Computed values

crystal & symmetry & case & method & surface energy γ [J m-2] \\
\hline
hafnia & #61 & (001) face, 5.1 Å thick film & PET-OMAD-S (machine-learned potential) & 1.6 \\